| formula | symmetry | method | calculated band gap [eV] |
|---|---|---|---|
| Sn3CdO4 | C2/m | HSE06@PBE | 1.67 |
| LiTlF4 | R-3m | PBE0@PBE | 5.09 |